First-principles data

Calculations on a surface Zn atom (bonded to 4 O; 0.8 Å below the adsorbate-free surface's top heavy atom) beside intact adsorbed MgCp2 on amorphous InGaZnO4 surface with OH at an areal density of 6.9 nm⁻² (areal coverage of 0.86 per square nanometer) with PBEsol ΔSCF on r2SCAN+rVV10 geometries (remark: its lab check passed, but had no case like this; one small patch, and a learned potential made the glass; the surface is metastable, as it has a lower form; partly dissociated, with a bond stretched by over 18%; a bond of the surface opens) yield a Zn 2p3/2 BE shift from the substrate signal of 0.34 eV. With PBEsol ΔSCF on r2SCAN+rVV10 geometries, we obtain for a surface Zn atom (bonded to 4 O, and to O of the adsorbate; 1.1 Å below the adsorbate-free surface's top heavy atom) beside reacted acetic acid (split into C2H3O2 (on Zn) and H (on O)) on ZnO(0001) (wurtzite, hydroxylated, 5.6 bridging OH/nm²) (areal coverage of 0.92 per square nanometer) (remark: the slab has an unscreened polarization field; the slab's own field lowers the top's lines by roughly 0.2 eV against the substrate's; other products may be lower) a Zn 2p3/2 BE shift from the substrate signal of 0.17 eV.